Simulation summary

Calculations on Re substituting for Nb (7-fold site) in niobium selenide Nb5Se4 (space group I4/m) (1/15 substitution) with r²SCAN yield a cell parameter a of 9.899 Å, a lattice constant c of 3.462 Å, an avg. dopant–NN distance (7 neighbors) of 2.668 Å and a volumetric strain based on volume per atom of -0.492 %.

With r2SCAN+SOC, we obtain for the (100) facet of yttrium niobium silicide YNbSi (space group I4/mmm) (7.9 Å thick) (remark: doubtful: it includes the strain energy of another functional's geometry) a surface formation energy of 1.9 J/m2.